{"formula": "LaRh2Cu4", "sg": "I4/mmm", "xc": "r²SCAN", "calculated energy gap [eV]": 0.00}
{"formula": "Hg2Mg4SeTe5", "sg": "P3m1", "case": "uniaxial [11-20] strain of +0.8%", "xc": "HSE", "calculated energy gap [eV]": 0.68}
{"formula": "Li4Se3S", "sg": "P3m1", "case": "+5.4% shear strain between [0001] and [11-20]", "xc": "GGA-PBEsol", "calculated energy gap [eV]": 0.20}
{"formula": "La2PtAg", "sg": "P4/mmm", "xc": "r²SCAN", "calculated energy gap [eV]": 0.00}
{"formula": "α-quartz SiO2", "case": "shear strain of +2.25% between the [1-100] and [0001] directions", "measured": "unstrained SiO2 (quartz, P3121): band gap 9.0 eV (approximate)", "xc": "EV93", "calculated energy gap [eV]": 6.40}
{"formula": "SrZrO2S", "sg": "P4mm", "xc": "WC", "calculated energy gap [eV]": 3.06}
{"formula": "ordered In0.75Ga0.25Se", "sg": "Cmcm", "case": "with the lattice vectors of In3GaTe4", "xc": "HSE", "calculated energy gap [eV]": 1.48}
{"formula": "K2CdBr2Cl2", "sg": "C2/m", "case": "-2.25% biaxial strain in the (001) plane, other dimensions held", "xc": "HSE", "calculated energy gap [eV]": 4.60}
{"formula": "ScAl5N6", "sg": "P-4m2", "case": "-1.6% biaxial strain in the (110) plane", "xc": "evGW@r2SCAN", "remark": "doubtful: the result may have an error that comes from the set-up or the analysis", "calculated energy gap [eV]": 4.44}
{"formula": "ordered Ga0.125Al0.875N", "sg": "P3m1", "xc": "DFT-LDA", "calculated energy gap [eV]": 3.69}
{"formula": "Cs2KOI", "sg": "P4/mmm", "xc": "MN12-SX", "remark": "doubtful: the run may have ended in a false, metastable or unconverged electronic or spin state", "calculated energy gap [eV]": 0.91}
{"formula": "InGa2Al3Sb6", "sg": "Pmm2", "xc": "AM05", "calculated energy gap [eV]": 0.39}